Calculated properties

formula & system & theory & C-H distance in the transition state (breaking bond) [Å] & magnitude of the transition state's imaginary frequency (rigid slab) [cm-1] & net Bader charge on the adsorbate in the transition state [e] & zero-point correction to the forward barrier [eV] \\
\hline
elementary step Ru(acac)2* → Ru(CH$_{3}$C(O)CHC(CH$_{2}$)O)(acac)* + H* over Ru(0001) & acac: acetylacetonate & rev-vdW-DF2 & 1.40 & 730 & -1.32 & -0.14 \\
elementary step CCHO* + * → CCO* + H* on Mo(321) & - & rev-vdW-DF2 & 1.58 & 913 & -1.77 & -0.17 \\